Calculated properties

## TiMo6CrN8 in P-1, #2, neutral molybdenum vacancy (site 1 of 3), relative to the pure elements, supercell of 32 atoms
hybrid DFT (HSE06) results
remark: doubtful: it includes the strain energy of another functional's geometry
formation energy: 0.15 eV

## Ga2AlBAs4 in R3m, (11-20) surface, 3.9 Å film
r2SCAN+D4 results
γ_surf: 0.60 J/m²

## Ba3Ag7In2 in R-3m, #166
PET-OMat-S (machine-learned potential) results
lowest q = 0 optical phonon frequency ν_opt (minus sign if imaginary): 34.03 cm-1

## MoAl12 in Im-3, #204, cobalt incorporated on the aluminum sublattice, x_Co = 8.33%
DFT (r2SCAN) results
mean density of states in a window of roughly ±0.4 eV centred on EF: 0.433 states/eV per atom

## RuNi4Pd in P4/mmm, #123
LDA (VWN) results
calculated energy gap: 0.00 eV

## Hg2NiTeO6 in R-3, #148
hybrid DFT (HSE06) results
remark: not the ground state
calculated width of the largest electronic gap close to EF: 1.786 eV
calculated HOMO-LUMO gap: 1.786 eV
largest local spin magnetic moment μ_spin: 1.756 Bohr magnetons

## In3GaSe4 in Cm, #8
r2SCAN+rVV10 results
harmonic average of the effective mass of holes over crystal directions: 0.235 m_e

## Si2CGe in Pmc2_1, #26, neutral silicon vacancy (site 2 of 4), relative to the pure elements, supercell of 32 atoms
DFT-PBEsol results
formation energy: 1.62 eV

## FeB in Cmcm, #63, zinc incorporated on the iron sublattice, 1-in-12 replacement
DFT (r2SCAN) results
mean density of states in a window of roughly ±0.4 eV centred on EF: 0.463 states/eV per atom
electron spin polarization in an energy window around EF: -44.12 %
net spin magnetic moment per cell: 20.15 Bohr magnetons
largest local spin magnetic moment μ_spin: 2.128 Bohr magnetons

## NiAl5 in P-3m1, #164, (10-10)-oriented surface, 4.9 Å thick film
DFT (r2SCAN) results
work function φ: 4.19 eV

## UPS in P4/nmm, #129, (100)-oriented surface, 5.6 Å thick film
PBEsol+D4 results
net magnetic moment μ: 0.69 μB/atom

## Sr3BiO6 in R-3, Sn substituting for Bi, 1 in 4
hybrid DFT (HSE06) results
remark: doubtful: it includes the strain energy of another functional's geometry
ΔE_sub: 0.06 eV

## SrFeO2Cl in C2/m, #12
DFT (r2SCAN) results
remark: not the ground state
net magnetic moment μ: 1.00 μB/atom

## Cs2RbGaF6 in Fm-3m, #225, (110)-oriented surface, 6.5 Å thick film
rev-vdW-DF2 results
IP: 6.68 eV

## In2SiS3 in P-1, #2, sheet, 2-layer slab
DFT (LDA) results
IP: 4.92 eV

## SrCaTe4 in P4/nbm, #125, neutral strontium vacancy, relative to the pure elements, supercell of 24 atoms
DFT-PBEsol results
formation energy: 4.09 eV